Calculated properties

formula  system  theory  remark  reaction threshold energy from thermochemistry at 0 K [eV]
dissociative ionization of gaseous CH2SH into HSCH + H⁺ + 2 e⁻ by electron impact  parent molecule: sulfanylmethyl radical  r²SCAN-D4//ωB97X-D3(BJ)  not checked against measurements  17.53